Computed values

When the (100) surface of Zr2N (P42/mnm) (13.4 Å film) is calculated with DFT-PBE (remark: doubtful: it includes the strain energy of another functional's geometry), the surface energy is 2.3 J/m².
We ran DFT-PBEsol on D022 titanium trialuminide (100) (I4/mmm) (3.8-Å-thick slab) and found that its mean distance to the nearest neighbour is 2.688 Å, its distance between the film's outermost nuclei is 2.070 Å and its shortest distance between two atoms is 2.672 Å.
When HfTaN2 (P-6m2) is calculated with DFT-PBE, the lattice constant a is 3.047 Å, the lattice constant c is 5.577 Å, the density is 14.35 g/cm³, the mean distance to the nearest neighbour is 2.229 Å and the mean distance from Hf to its 6 nearest neighbours is 2.277 Å.
When MnSeO4 (Cmcm) is measured, the ordered moment is 4.76 μB (α, NiSO4 type, for Mn, 5 K, neutron diffraction). When manganese selenate (Cmcm) is calculated with LDA+U, the largest spin moment on one atom is 4.510 μB.